Simulation summary

formula & symmetry & theory & remark & E$_{mix}$ (ref. Na$_3$VTe$_4$ and Na$_3$TaTe$_4$, both I$\bar{4}$3m) [meV/atom] \\
\hline
Na$_9$Ta$_2$VTe$_{12}$ & P3m1, #156 & HSE06 & doubtful: the cell and its end members may not have kept one structure & 0.711 \\